First-principles data

| Compound | Space group | Case | Method | Remark | Result |
|---|---|---|---|---|---|
| orthorhombic VPt₅Ni₆ | Immm | (001) slab, 11.3 Å thick layer | HISS | - | N(E) within ~0.2 eV of E_F 0.664 states/eV per atom |
| tetragonal Hf₂CrRh | P4/mmm | (110) slab, 4.5 Å thick layer | PBEsol+DMFT | - | largest lasting magnetic moment of any d shell in the paramagnetic regime 2.965 μB; maximum short-time (τ = 0) d-shell moment 3.361 μB |
| monoclinic Hf₃ZrIr₄Ni₄ | Cm | - | AM05 | - | N(E) within ~0.4 eV of E_F 0.743 states/eV per atom |
| Ca₂AgAuAs₂ | - | (11-20)-oriented slab, ca. 9 Å thick | DFT-PBEsol | - | CBM depth below vacuum 3.7 eV |
| monoclinic Au₆Sn₂Bi | C2/c | (001) slab, 7.0 Å thick layer | r²SCAN+D3(BJ) | - | E_vac − E_F 4.3 eV |
| rhombohedral Au₂Sn₃ | R-3c | - | PET-OMat-S (machine-learned potential) | - | shear modulus (VRH average) 9.17 GPa; E_Hill 26.16 GPa; second-order elastic constant C11 88.16 GPa; second-order elastic constant C12 60.87 GPa; second-order elastic constant C13 57.26 GPa; second-order elastic constant C33 54.26 GPa |
| hexagonal Pt₃Pd | P6₃/mmc | (0001) slab, 9.3 Å thick layer | DFT-r2SCAN | - | E_vac − E_F 5.6 eV |
| orthorhombic LaCeIr₂Ga₆ | Amm2 | - | DFT-r2SCAN | - | energy of mixing ΔE_mix (reference states: CeIrGa₃ and LaIrGa₃, both in space group I4mm) 5.479 meV atom⁻¹ |
| orthorhombic Y₃Sc₄N₇ | Imm2 | Si at the N position (site 3 of 7), substituted fraction x = 1/14 | TM | doubtful | total spin magnetic moment of the cell 0.270 μB; max. atomic spin moment m_s 0.048 μB |
| tetragonal ordered Mg₀.₂Zn₀.₈Te | I-4m2 | Ga at the Zn position (site 1 of 2), substituted fraction x = 1/12 | DFT-r2SCAN | - | lattice parameter a 4.385 Å; lattice constant c 31.17 Å; doped-site bond distance d_avg, averaged over the 4 nearest neighbours 2.789 Å; relative variation of the volume per atom 1.389 % |
| monoclinic HfTaS₂Se₂ | C2/m | - | r²SCAN+SOC | - | N(E) within ~0.4 eV of E_F 0.365 states/eV per atom |
| triclinic Ga₂TeSe₂ | P1 | - | DFT-r2SCAN | - | enthalpy of formation -0.6 eV/atom |
| monoclinic Au₃InSbBi | P2₁/m | neutral vacancy on the Sb sublattice, relative to the pure elements, supercell of 24 atoms | DFT-HSE06 | doubtful: it includes the strain energy of another functional's geometry | defect formation energy 0.3 eV |
| ZnWO4 | P2/c | Ca substituting for Zn, 1 in 4 | DFT-PBEsol | - | ΔE_sub -3.8 eV |
| triclinic Ca₄GeTe₃Se₂ | P1 | - | vdW-DF3-opt2 | doubtful: it includes the strain energy of another functional's geometry | energy of mixing ΔE_mix (reference states: Ca₄GeSe₅ and Ca₄GeTe₅, both in space group I4) 24.14 meV atom⁻¹ |
| orthorhombic In₂Se | Cmcm | (001) slab, 12.0 Å thick layer | DFT-HSE06 | doubtful: it includes the strain energy of another functional's geometry | specific surface energy 0.1 J/m^2 |
| monoclinic RbInP | C2/m | (010) slab, 6.2 Å thick layer | optPBE-vdW | - | calculated minimum direct energy gap 0.548 eV |
| orthorhombic Fr₃KCl₄ | Cmmm | - | DFT-HSE06 | - | volume per atom 43 Å^3/atom |
| monoclinic BiTaO₄ | Cm | (010) slab, 7.9 Å thick layer | HISS | - | IP 7.8 eV |
| trirutile Ta₂VO₆ | - | Bi at the vanadium position, substituted fraction x = 1/4 | DFT-PBEsol | not the ground state; doubtful: the moment doesn't fit the electron count, so bands are partly filled on this k-mesh | total spin magnetic moment of the cell 8.66 μB; max. atomic spin moment m_s 1.978 μB |
| cubic NbMo₁₅ | Pm-3m | neutral vacancy on the Mo sublattice (site 4 of 4), simulation box of 32 atoms | DFT-HSE06 | - | N(E) within ~0.4 eV of E_F 0.452 states/eV per atom |
| monoclinic CoAl₂Si₂ | C2/m | (010) slab, 3.7 Å thick layer | DFT-r2SCAN | - | specific surface energy 1.5 J/m^2 |
| trigonal Ca₃AuAl₃Ge₂ | P31m | neutral vacancy on the Al sublattice, relative to the pure elements, supercell of 27 atoms | DFT-PBEsol | - | defect formation energy 1.4 eV |
| scheelite-type BaWO4 | I41/a | Ru substituting for W, 1 in 8 | DFT-r2SCAN | - | total spin magnetic moment of the cell 2 μB; max. atomic spin moment m_s 0.927 μB |
| cubic antiperovskite Fe₃ZnC | - | Ga at the Zn position, substituted fraction x = 1/8 | PBEsol+DMFT | - | largest lasting magnetic moment of any d shell in the paramagnetic regime 1.217 μB; maximum short-time (τ = 0) d-shell moment 2.052 μB |
| rhombohedral CaHgBr₂ | R-3m | (11-20) slab, 10.4 Å thick layer | DFT-r2SCAN | - | IP 5.2 eV |
| TlSe-type InGaTe2 | I4/mcm | Ni substituting for In, 1 in 8 | DFT-r2SCAN | doubtful: the cell's symmetry or starting geometry may have kept it from a lower structure | ΔE_sub 2.8 eV |
| tetragonal CrAl₂ | I4₁/amd | (001) slab, 5.8 Å thick layer | HISS | - | E_vac − E_F 4.5 eV |
| Zr₂TaSnSe₈ | - | nanosheet | DFT-HSE06 | - | N(E) within ~0.4 eV of E_F 0.181 states/eV per atom |
| tetragonal Ga₂S₂Te | I4₁md | Cl at the S position, substituted fraction x = 1/12 | DFT-HSE06 | - | calculated widest DOS gap near the Fermi level E_F 1.655 eV; calculated energy of the lowest unoccupied state relative to the highest occupied state 0.000 eV |
| tetragonal LuPd₂Si₂ | I4/mmm | Pt at the Pd position, substituted fraction x = 1/10 | DFT-PBEsol | - | N(E) within ~0.4 eV of E_F 0.488 states/eV per atom |
| monoclinic CsC₂N₅ | C2/c | (001) slab, 12.0 Å thick layer | HSE12 | - | IP 7.5 eV |